compound & symmetry & system & theory & remark & result \\
\hline
MgPt$_9$Al$_2$ & P4/mmm, #123 & neutral Pt vacancy ($\mathrm{V_{Pt}}$) (site 1 of 4), 48-site supercell, all Δμ = 0 relative to the elemental phases & HSE06 hybrid DFT & doubtful: it includes the strain energy of another functional's geometry & defect formation energy 2.18 eV \\
Cu3Ga3Se2Te4 & Cc & neutral Te vacancy (site 4 of 4), 24-atom cell & HSE06 hybrid DFT & - & calculated widest gap near the Fermi level 0.854 eV; calculated gap between filled and empty levels 0.854 eV \\